Calculated properties

Calculations on tetragonal LuBi2O4I [P4/mmm, no. 123] with r2SCAN shifted to the HSE06 gap + spin-orbit coupling yield a refractive index at long wavelengths of 2.50, an electronic permittivity of 6.23, a refractive index at 589 nm of 2.75, a birefringence at long wavelengths of 0.100, a birefringence at 589 nm of 0.198 and an onset of direct absorption at 1 per μm of 2.14 eV. With r2SCAN+rVV10 shifted to the HSE06 gap, we obtain for triclinic C8H24F6N7NiP [P-1, no. 2] a refractive index at long wavelengths of 1.57, an electronic permittivity of 2.48, a refractive index at 589 nm of 1.59, a birefringence at long wavelengths of 0.167, a birefringence at 589 nm of 0.184 and a Abbe number of 53. With r2SCAN shifted to the HSE06 gap, we obtain for hexagonal Na6MgO4 [P63mc, no. 186] a refractive index at long wavelengths of 1.62, an electronic permittivity of 2.62, a refractive index at 589 nm of 1.66, a birefringence at long wavelengths of 0.015, a birefringence at 589 nm of 0.017 and a Abbe number of 21. With r2SCAN shifted to the HSE06 gap, we obtain for SrAg2GeSe2S2 [C2] a refractive index at long wavelengths of 2.54, an electronic permittivity of 6.46, a refractive index at 589 nm of 2.76, a birefringence at long wavelengths of 0.196, a birefringence at 589 nm of 0.275 and an onset of direct absorption at 1 per μm of 2.43 eV. With r2SCAN shifted to the HSE06 gap, we obtain for Tl2ZnPu3O12 [C2/m] a refractive index at long wavelengths of 2.25, an electronic permittivity of 5.04, a refractive index at 589 nm of 2.41, a birefringence at long wavelengths of 0.084, a birefringence at 589 nm of 0.225 and an onset of direct absorption at 1 per μm of 2.58 eV. Calculations on Cs3LaBi2Se6 [C2/m] with r2SCAN+rVV10 shifted to the HSE06 gap yield a refractive index at long wavelengths of 2.67, an electronic permittivity of 7.13, a refractive index at 589 nm of 2.99, a birefringence at long wavelengths of 0.187, a birefringence at 589 nm of 0.301 and an onset of direct absorption at 1 per μm of 2.94 eV. With r2SCAN shifted to the HSE06 gap, we obtain for rhombohedral Sc6RhO12 [R-3, no. 148] a refractive index at long wavelengths of 2.72, an electronic permittivity of 7.42, a refractive index at 589 nm of 2.43, a birefringence at long wavelengths of 0.063, a birefringence at 589 nm of 0.775 and an onset of direct absorption at 1 per μm of 1.49 eV. Calculations on tetragonal RbAtF [I4/mmm, no. 139] with r2SCAN shifted to the HSE06 gap + spin-orbit coupling yield a refractive index at long wavelengths of 1.98, an electronic permittivity of 3.92, a refractive index at 589 nm of 2.18, a birefringence at long wavelengths of 0.602, a birefringence at 589 nm of 1.023 and an onset of direct absorption at 1 per μm of 1.80 eV. With r2SCAN+rVV10 shifted to the HSE06 gap, we obtain for KThBr5 [Cmcm] a refractive index at long wavelengths of 1.85, an electronic permittivity of 3.43, a refractive index at 589 nm of 1.90, a birefringence at long wavelengths of 0.051, a birefringence at 589 nm of 0.057 and a Abbe number of 26. Calculations on ekanite (Ca2ThSi8O20) with r2SCAN shifted to the HSE06 gap yield a refractive index at long wavelengths of 1.59, an electronic permittivity of 2.53, a refractive index at 589 nm of 1.60, a birefringence at long wavelengths of 0.004, a birefringence at 589 nm of 0.005 and a Abbe number of 73. In the lab, it shows a refractive index of 1.58 (ekanite, single crystal, at 589 nm, in the basal plane). Calculations on orthorhombic CePN3 [Cmcm, no. 63] with r2SCAN shifted to the HSE06 gap yield a refractive index at long wavelengths of 2.57, an electronic permittivity of 6.63, a refractive index at 589 nm of 2.85, a birefringence at long wavelengths of 0.113, a birefringence at 589 nm of 0.154 and an onset of direct absorption at 1 per μm of 2.63 eV. With r2SCAN+U shifted to the HSE06 gap, we obtain for FeWO3F2 [Cmcm] a refractive index at long wavelengths of 1.95, an electronic permittivity of 3.81, a refractive index at 589 nm of 2.01, a birefringence at long wavelengths of 0.089, a birefringence at 589 nm of 0.102 and an onset of direct absorption at 1 per μm of 3.37 eV. Calculations on trigonal Ba2Ti2F11 [P3221, no. 154] with r2SCAN+U shifted to the HSE06 gap yield a refractive index at long wavelengths of 2.61, an electronic permittivity of 6.80, a refractive index at 589 nm of 1.52, a birefringence at long wavelengths of 0.704, a birefringence at 589 nm of 0.058 and an onset of direct absorption at 1 per μm of 0.49 eV. With r2SCAN shifted to the HSE06 gap, we obtain for monoclinic PdAuTeO6 [C2/c, no. 15] a refractive index at long wavelengths of 3.21, an electronic permittivity of 10.3, a refractive index at 589 nm of 2.01, a birefringence at long wavelengths of 0.920, a birefringence at 589 nm of 2.295 and an onset of direct absorption at 1 per μm of 1.54 eV. With r2SCAN shifted to the HSE06 gap + spin-orbit coupling, we obtain for orthorhombic CsCaI3 [Pnma, no. 62] a refractive index at long wavelengths of 1.85, an electronic permittivity of 3.42, a refractive index at 589 nm of 1.90, a birefringence at long wavelengths of 0.006, a birefringence at 589 nm of 0.006 and a Abbe number of 25. Calculations on LaCr4Am3O12 [Pm] with r2SCAN+U shifted to the HSE06 gap yield a refractive index at long wavelengths of 2.24, an electronic permittivity of 5.02, a refractive index at 589 nm of 2.34, a birefringence at long wavelengths of 0.044, a birefringence at 589 nm of 0.071 and a Abbe number of 12. Calculations on tetragonal ordered Sr0.2Ca0.8Te [I4/mmm, no. 139] with r2SCAN+rVV10 shifted to the HSE06 gap yield a refractive index at long wavelengths of 2.41, an electronic permittivity of 5.82, a refractive index at 589 nm of 2.59, a birefringence at long wavelengths of 0.001, a birefringence at 589 nm of 0.002 and an onset of direct absorption at 1 per μm of 3.31 eV. Calculations on rhombohedral Na4TlRh3O8 [R-3m, no. 166] with r2SCAN shifted to the HSE06 gap yield a refractive index at long wavelengths of 2.27, an electronic permittivity of 5.15, a refractive index at 589 nm of 2.38, a birefringence at long wavelengths of 0.333, a birefringence at 589 nm of 0.402 and a Abbe number of 14. With r2SCAN shifted to the HSE06 gap, we obtain for rhombohedral Li4InRh3O8 [R-3m, no. 166] a refractive index at long wavelengths of 2.25, an electronic permittivity of 5.07, a refractive index at 589 nm of 2.34, a birefringence at long wavelengths of 0.200, a birefringence at 589 nm of 0.229 and a Abbe number of 18. With r2SCAN+rVV10 shifted to the HSE06 gap, we obtain for monoclinic CaNp2Cl8 [C2/m, no. 12] a refractive index at long wavelengths of 1.85, an electronic permittivity of 3.41, a refractive index at 589 nm of 1.88, a birefringence at long wavelengths of 0.122, a birefringence at 589 nm of 0.146 and a Abbe number of 30. Calculations on MgHg2F6 [P42/mnm] with r2SCAN shifted to the HSE06 gap yield a refractive index at long wavelengths of 1.61, an electronic permittivity of 2.59, a refractive index at 589 nm of 1.63, a birefringence at long wavelengths of 0.030, a birefringence at 589 nm of 0.031 and a Abbe number of 37. With r2SCAN shifted to the HSE06 gap, we obtain for Sr2CuO2Se [P4/mmm] a refractive index at long wavelengths of 2.33, an electronic permittivity of 5.44, a refractive index at 589 nm of 2.64, a birefringence at long wavelengths of 0.279, a birefringence at 589 nm of 0.532 and an onset of direct absorption at 1 per μm of 2.46 eV. With r2SCAN shifted to the HSE06 gap, we obtain for orthorhombic ordered Sn0.25Ge0.75O2 [Immm, no. 71] a refractive index at long wavelengths of 1.93, an electronic permittivity of 3.73, a refractive index at 589 nm of 1.96, a birefringence at long wavelengths of 0.079, a birefringence at 589 nm of 0.077 and a Abbe number of 42. With r2SCAN shifted to the HSE06 gap, we obtain for TlPb4Sb3O13 [R3m] a refractive index at long wavelengths of 2.23, an electronic permittivity of 4.95, a refractive index at 589 nm of 2.32, a birefringence at long wavelengths of 0.005, a birefringence at 589 nm of 0.010 and an onset of direct absorption at 1 per μm of 2.94 eV. With r2SCAN shifted to the HSE06 gap, we obtain for Sr4N2BrCl [P2/m] a refractive index at long wavelengths of 2.07, an electronic permittivity of 4.30, a refractive index at 589 nm of 2.18, a birefringence at long wavelengths of 0.015, a birefringence at 589 nm of 0.014 and a Abbe number of 11. Calculations on monoclinic In2Te2Se [Cc, no. 9] with r2SCAN+rVV10 shifted to the HSE06 gap yield a refractive index at long wavelengths of 2.84, an electronic permittivity of 8.08, a refractive index at 589 nm of 3.35, a birefringence at long wavelengths of 0.027, a birefringence at 589 nm of 0.077 and an onset of direct absorption at 1 per μm of 1.78 eV. With r2SCAN+U shifted to the HSE06 gap, we obtain for cubic Li6CoBr8 [Fm-3m, no. 225] a refractive index at long wavelengths of 1.83, an electronic permittivity of 3.34, a refractive index at 589 nm of 1.86, a Abbe number of 35, an onset of direct absorption at 1 per μm of 4.22 eV and a calculated onset above band gap of 0.39 eV. Calculations on hexagonal Al4SiC4 [P63mc, no. 186] with r2SCAN shifted to the HSE06 gap yield a refractive index at long wavelengths of 2.59, an electronic permittivity of 6.72, a refractive index at 589 nm of 2.71, a birefringence at long wavelengths of 0.168, a birefringence at 589 nm of 0.201 and an onset of direct absorption at 1 per μm of 3.68 eV. Calculations on monoclinic Ge2VBr6 [C2/m, no. 12] with r2SCAN+U+rVV10 shifted to the HSE06 gap yield a refractive index at long wavelengths of 2.27, an electronic permittivity of 5.17, a refractive index at 589 nm of 2.40, a birefringence at long wavelengths of 0.099, a birefringence at 589 nm of 0.119 and an onset of direct absorption at 1 per μm of 3.25 eV. With r2SCAN shifted to the HSE06 gap, we obtain for Tl2PuTa3O12 [R-3m] a refractive index at long wavelengths of 2.25, an electronic permittivity of 5.05, a refractive index at 589 nm of 2.40, a birefringence at long wavelengths of 0.028, a birefringence at 589 nm of 0.056 and an onset of direct absorption at 1 per μm of 2.80 eV. Calculations on orthorhombic NaBC4O8 [Cmcm, no. 63] with r2SCAN shifted to the HSE06 gap yield a refractive index at long wavelengths of 1.57, an electronic permittivity of 2.47, a refractive index at 589 nm of 1.59, a birefringence at long wavelengths of 0.268, a birefringence at 589 nm of 0.284 and a Abbe number of 50. With r2SCAN shifted to the HSE06 gap, we obtain for cubic CdZrF6 [Fm-3m, no. 225] a refractive index at long wavelengths of 1.41, an electronic permittivity of 2.00, a refractive index at 589 nm of 1.42, a Abbe number of 73, an onset of direct absorption at 1 per μm of 8.87 eV and a calculated onset above band gap of 0.67 eV.